Computed values

With r2SCAN+rVV10, we obtain for InGaSb₂ (001) [zincblende (100)] covered by Na₃OCl (100) a W_sep of 1.14 J/m^2, a minimum atom–atom distance between film and substrate of 1.86 angstrom and an interface dipole (ID) of -1.33 eV.
With r2SCAN+rVV10 with HSE06 band edges, we obtain for CuGaSe₂ (101)/rhombohedral BaTiO₃ (11-20), fit 2 a valence band offset ΔEv (positive if lower in BaTiO₃) of 2.44 eV and a conduction band offset ΔEc (positive if lower in BaTiO₃) of 0.133 eV.
Calculations on LaCuOS (001)/K₂Te (110), fit 2 with r2SCAN+rVV10 with HSE06 band edges yield a valence band offset ΔEv (positive if lower in K₂Te) of 0.681 eV and a conduction band offset ΔEc (positive if lower in K₂Te) of 0.756 eV.
With r2SCAN+rVV10, we obtain for InP (110) covered by Ca₄As₂O (001) a W_sep of 0.631 J/m^2, a minimum atom–atom distance between film and substrate of 2.71 angstrom and an interface dipole (ID) of -1.43 eV.
With r2SCAN+rVV10 with HSE06 band edges, we obtain for a TiN (001)/B-type pentoxide-type Ta₂O₅ (110) stack an n-type Schottky barrier height of 0.995 eV.
With r2SCAN, we obtain for a Zr₃Ru electrode on a-HfO₂ (remark: a learned potential made the glass; this method failed a lab check: effective work function on HfO₂) an EWF of 3.45 eV.
Calculations on InNbO₃ in R-3, rhombohedral (partner: Pd(001), face: (0 0 1)) with r2SCAN+rVV10 yield a work of adhesion to Pd(001) (r2SCAN+rVV10) of 1.82 J/m^2, a r2SCAN+rVV10 wetting ratio with Pd(001) of 0.43 and a r2SCAN+rVV10 interfacial energy with Pd(001) of 0.43 J/m^2.
With HSE06 with spin–orbit coupling, we obtain for Mg0.1875Cd0.0625Zn0.75O/Mg0.3125Cd0.0625Zn0.625O on Mg0.1875Cd0.0625Zn0.75O(10−10) (remark: this method failed a lab check: barrier for holes) a valence band offset ΔEv (positive if lower in Mg₀.₃₁₂₅Cd₀.₀₆₂₅Zn₀.₆₂₅O) of 0.00705 eV.
Calculations on Fm-3m TiN(100) on P4/mmm CoPt(001) with r2SCAN+rVV10 yield a W_sep of 2.90 J/m^2, a minimum atom–atom distance between film and substrate of 1.91 angstrom and a contact potential difference of -1.70 eV.
Calculations on Bi₂TeO₅ (100) covered by Pd (100) with r2SCAN+rVV10 (remark: this method failed a lab check: work of separation) yield a W_sep of 1.24 J/m^2.
With r2SCAN, we obtain for a HfGe₂/CdSe (000-1) stack a specific interface energy γi of -0.383 J/m^2.
Calculations on the AlₓGa₁₋ₓAs (x = 0.625)/In₀.₁₈₇₅Ga₀.₈₁₂₅As₀.₅₆₂₅P₀.₄₃₇₅ interface, coherently strained to (001)-oriented GaAs with HSE06 with spin–orbit coupling yield a conduction band offset ΔEc (positive if lower in Al₀.₆₂₅Ga₀.₃₇₅As) of -0.247 eV, a valence band offset ΔEv (positive if lower in In₀.₁₈₇₅Ga₀.₈₁₂₅As₀.₅₆₂₅P₀.₄₃₇₅) of -0.185 eV, a computed band gap of Al₀.₆₂₅Ga₀.₃₇₅As of 1.95 eV and a computed band gap of In₀.₁₈₇₅Ga₀.₈₁₂₅As₀.₅₆₂₅P₀.₄₃₇₅ of 1.52 eV.
With r2SCAN, we obtain for Ti on Ga2AsP(001) a specific interface energy γi of -1.40 J/m^2.
Calculations on K2NiF4-type Ba₂ZrO₄ with evGW0 yield a computed Eg of 5.5 eV.
With r2SCAN+rVV10, we obtain for GdGaO₃ (100) covered by AlSb (110) a W_sep of 1.12 J/m^2, a minimum atom–atom distance between film and substrate of 1.74 angstrom and an interface dipole (ID) of 0.437 eV.
Calculations on gamma TiAl with r2SCAN yield a computed Eg of 0.0 eV. In the lab, TiAl (phase not stated) shows a band gap of 0 eV (metallic, no gap).
Calculations on a Re₃Y electrode on a-HfO₂ with r2SCAN (remark: a learned potential made the glass) yield a Φm of the separated electrode of 3.01 eV and a work of separation W_sep without relaxation of 3.35 J/m^2.
Calculations on MgGeN₂ (010) contacted by TaSb₂ (001) with r2SCAN+rVV10 with HSE06 band edges (remark: this method failed a lab check: a barrier's change between two metals on one substrate) yield an n-type Schottky barrier height of 1.61 eV and a p-type Schottky barrier height of 2.56 eV.
With r2SCAN, we obtain for CaWN₃ in C2/m, monoclinic a bulk modulus K of 125 GPa.
With r2SCAN+rVV10, we obtain for Pb₃O₄ (110) covered by Cs₂PtCl₆ (111) a W_sep of 0.358 J/m^2, a minimum atom–atom distance between film and substrate of 3.15 angstrom and an interface dipole (ID) of -0.218 eV.
Calculations on P42/mnm MoO2(001) on Pm-3m FeNi3(100) with r2SCAN+rVV10 yield a W_sep of 2.84 J/m^2, a minimum atom–atom distance between film and substrate of 1.88 angstrom and a contact potential difference of -0.493 eV.
Calculations on R3m NiS(02-21) on F-43m AlP(110) with r2SCAN+rVV10 (remark: this method failed a lab check: work of separation) yield a W_sep of 1.20 J/m^2.
With r2SCAN+rVV10, we obtain for P42/mnm TaO2(100) on Pnma LaBO3(100), fit 3 (remark: this method failed a lab check: work of separation) a W_sep of 1.83 J/m^2.
With r2SCAN+rVV10, we obtain for TiS₂ (0001) covered by RbLuS₂ (0001) a W_sep of 0.546 J/m^2, a minimum atom–atom distance between film and substrate of 3.23 angstrom and an interface dipole (ID) of -4.48 eV.
Calculations on a NiSi₂/AlSb (001) stack with r2SCAN with HSE06 band edges (remark: this method failed a lab check: a barrier's change between two contacts on one III–V crystal; this method failed a lab check: a barrier's change between two nitrides or other such compounds on Si or Ge) yield an n-type Schottky barrier height of 0.846 eV and a p-type Schottky barrier height of 0.725 eV.
Calculations on BaO (100) covered by MgGeAs₂ (001) with r2SCAN+rVV10 yield a W_sep of 0.789 J/m^2, a minimum atom–atom distance between film and substrate of 1.88 angstrom and an interface dipole (ID) of 2.87 eV.
Calculations on a LuNb electrode on a-HfO₂ with r2SCAN (remark: a learned potential made the glass) yield a Φm of the separated electrode of 3.15 eV and a work of separation W_sep without relaxation of 3.88 J/m^2.
With r2SCAN+rVV10 with HSE06 band edges, we obtain for Al₅C₃N (0001) contacted by Au (111) (remark: this method failed a lab check: a barrier's change between two metals on one substrate) an n-type Schottky barrier height of 1.39 eV and a p-type Schottky barrier height of 0.915 eV.
With r2SCAN, we obtain for Zr₂Ga₃ in Fdd2, orthorhombic (partner: Cu(001), face: (1 0 1)) a work of adhesion Wad on Cu(001) (r2SCAN) of 2.68 J/m^2 and a wetting ratio with the copper (001) surface calculated using the r²SCAN meta-GGA of 0.766.
With r2SCAN+rVV10 with HSE06 band edges, we obtain for ScVO₄ (101)/SiS₂ (010) a valence band offset ΔEv (positive if lower in SiS₂) of -0.358 eV and a conduction band offset ΔEc (positive if lower in SiS₂) of -0.0950 eV.
Calculations on R3m NiS(02-21) on P42/mnm ZnF2(110) with r2SCAN+rVV10 yield a minimum atom–atom distance between film and substrate of 1.98 angstrom and an interface dipole (ID) of -0.355 eV.
Calculations on HfTe₅ (010) covered by NiGe (101) with r2SCAN+rVV10 yield a W_sep of 0.851 J/m^2, a minimum atom–atom distance between film and substrate of 2.42 angstrom and a contact potential difference of 0.235 eV.